Sn4S6TeSe (Cm) by PBE+D3(BJ) (remark: doubtful: it includes the strain energy of another functional's geometry) -> energy of formation -0.44 eV/atom